First-principles data

crystal; case; method; remark; ΔG of reaction at 25 °C, 1 bar per gas [eV]; ΔG of reaction at 400 °C, 1 bar per gas [eV]; ΔG of reaction at 900 °C, 1 bar per gas [eV]
H-free amorphous silicon oxycarbide with 9 at.% C (Si42C10O64 model); reaction Si-O + HBr → Si-Br + H-O of one molecule with one Si-O bond, at one 1.63 Å bond picked as typical, with the attacked Si bonded to 4 O, and the leaving O to 2 Si at an angle of 134° to the bond; r2SCAN+rVV10; "this method missed its lab check on reaction energies; the glass is a bond-switching model; the attacked bond doesn't fully break"; 1.91; 2.50; 3.25
amorphous Si4O5N2; reaction Si-O + HCl → Si-Cl + H-O of one molecule with one Si-O bond, at one 1.63 Å bond picked for a low transition state, with the attacked Si bonded to 3 O and 1 N, and the leaving O to 2 Si at an angle of 131° to the bond; r2SCAN+rVV10; "this method missed its lab check on reaction energies; a learned potential made the glass; the attacked bond doesn't fully break"; 0.97; 1.54; 2.27